crystal & system & functional & remark & result \\
\hline
ordinary Si–O bond near the interface between the SiO2 film and the polar surfaces of GaN & 1.4 Å into the amorphous SiO2 from interface 2, the N face, (000-1), of GaN against SiO2, total charge 0, reaction: Si-O + H2 → Si-H + H-O & r²SCAN+rVV10 & one path at one site in one model; the bonds that change differ from those named; may include a change elsewhere in the stack; not checked against measurements & energy of the initial state with respect to the neutral site plus free H2 -0.11 eV; transition-state energy relative to the isolated neutral site and gas-phase H2 2.88 eV; ΔEFS vs. neutral site + H2(g) 1.64 eV \\
an O vacancy near the interface of SiO2 on the polar faces of Al0.25Ga0.75N & 1.1 Å into the amorphous SiO2 from interface 2, the N face, (000-1), of Al0.25Ga0.75N against SiO2, total charge 0, reaction: Si-Si + H2 → Si-H + H-Si & HSE06 & one path at one site in one model; not checked against measurements & energy of the initial state with respect to the neutral site plus free H2 0.05 eV; transition-state energy relative to the isolated neutral site and gas-phase H2 2.54 eV; ΔEFS vs. neutral site + H2(g) 0.70 eV \\
O vacancy near the interface of monoclinic-phase HfO2(001) on an amorphous SiO2 layer & 0.8 Å into the monoclinic HfO2 from interface 2, total charge 0, reaction: among the atoms of the O vacancy + H2, a step that forms Hf-H & r²SCAN+rVV10 & one path at one site in one model; the start was held apart, and is no minimum; not checked against measurements & energy of the initial state with respect to the neutral site plus free H2 -0.54 eV \\
oxygen vacancy (V_O) close to the interface between amorphous ZrO2 and amorphous Al2O3 & 0.6 Å into the amorphous ZrO2 from interface 1, total charge 0, reaction: the O vacancy + H2 → 2 H on its cations & HISS & one path at one site in one model; the H2 is bound to the site; an end point may not be fully relaxed; the start is hardly a minimum; not checked against measurements & energy of the initial state with respect to the neutral site plus free H2 0.54 eV \\